First-principles data

With transition-state theory on RPBE//r²SCAN+rVV10, we obtain for the reaction O-Y(MeCp)2* + O3 → O-Y(MeCp)(MeCpO3)* (oxidant's insertion; following O-H* + Y(MeCp)3 → O-Y(MeCp)2* + MeCpH; the grafted Y is bonded to one O and one OH of the surface) on hydroxylated (101) surface of α-cristobalite SiO$_{2}$, 4.9 OH nm⁻², all single silanols (1.63 nm² simulation cell) (remark: not checked against measurements; one determinant describes ozone poorly) a log10 of the rate of crossing the barrier in s⁻¹ (from the gas at 1 Torr, per free site, 100 °C) of 0.2, a log10 of the rate of crossing the barrier in s⁻¹ (from the gas at 1 Torr, per free site, 200 °C) of 0.3, a log10 of the rate of crossing the barrier in s⁻¹ (from the gas at 1 Torr, per free site, 300 °C) of 0.4 and a log10 of the rate of crossing the barrier in s⁻¹ (from the gas at 1 Torr, per free site, 400 °C) of 0.5. With optB88-vdW//rev-vdW-DF2, we obtain for the elementary step CH$_{3}$C(C)NH* + * → CH$_{3}$CNH* + C* on Pt(111) (remark: the same calculation in rev-vdW-DF2 missed its lab check) an activation barrier from the adsorbed reactant of 1.05 eV. Calculations on hexagonal La$_{2}$O$_{3}$(0001), originally bare, after O-to-Cl substitution of 7.5 O per nm² at 2 Cl per replaced O (in-plane supercell area: 1.20 nm2) with r²SCAN+rVV10 (remark: a rebuilt layer, which a real surface needn't reach; from a provisional projection) yield a mean ICOHP of the intact back bonds to O before the modification (lifted surface La bonded to 4 Cl of the added atoms) of -4.56 eV and a mean ICOHP of the intact back bonds to O after the modification (lifted surface La bonded to 4 Cl of the added atoms) of -3.34 eV. Calculations on a Ga atom (bonded to 4 O; 3.86 Å from the defect) at interstitial H (charge -1; as H on metal; nearest metals Zn at 1.6 Å, Ga at 1.8 Å, Ga at 2.4 Å, Ga at 2.8 Å and Ga at 2.9 Å) in a-In–Ga–Zn–O with cation ratio In:Ga:Zn = 1:4:1 with DFT-r2SCAN (remark: such values missed their lab check; a learned potential made the glass; usually not the lowest form at this charge; includes a lasting rearrangement of the glass) yield a quadrupole coupling C_Q of ⁷¹Ga of -30.5 MHz and a field-gradient asymmetry η of 0.62. Calculations on an O atom (bonded to 1 In and 3 Ga; 3.88 Å from the defect) at an O vacancy (charge +2; the missing O was bonded to 3 In and 1 Ga; nearest metals Ga at 2.3 Å, In at 2.3 Å, In at 2.4 Å, In at 2.7 Å and Ga at 2.9 Å) in In-Ga-O in the amorphous phase (In:Ga at. ratio 1:2) with DFT-r2SCAN (remark: not checked against measurements; a learned potential made the glass; without the cell's charged background, about 0.2 eV higher per unit of positive charge; with the core hole its sign may differ) yield an initial-state O 1s binding-energy shift (relative to its element's mean in the defect-free film) of 0.37 eV and an initial-state O 1s binding-energy shift (relative to the same atom without the defect) of 0.07 eV. Calculations on Sn at the coincidence interface of Rh(111) with β-Si3N4(0001) (one solute atom per 1.56 nm², matched at 25:3 surface cells, rotated by 30°, Si3N4 strained by 2% and 2%) with RPBE (remark: not checked against measurements; an idealized interface, with no sites tried inside the Si3N4) yield a segregation energy from a substitutional site in bulk Rh (negative if bound) (most stable site) of -0.56 eV. With optB88-vdW//rev-vdW-DF2, we obtain for Al(CH$_{3}$)(ads) on (Al,Rh)-terminated RhAl(110) with C preadsorbed at 8.9 nm⁻² (periodic surface cell of 1.01 square nanometres) (remark: the same calculation in rev-vdW-DF2 missed its lab check on clean surfaces; the surface itself rearranges; the layer rearranges into a lower form than its reference; may include a further rebuilding of the surface; the layer is metastable) a formation energy (against Al(s), CH4(g) and H2(g)) of -1.87 eV and a change in adsorption energy from the clean surface (positive if weaker) of -0.84 eV. Calculations on the gas-phase dissociative ionization e⁻ + Ti(MeCp)H3 → TiH3⁺ (rearranged) + MeCp + 2 e⁻ with B2GP-PLYP-D3(BJ)//ωB97X-D3(BJ) (remark: not checked against measurements) yield a thermochemical threshold energy at 0 K of 11.18 eV.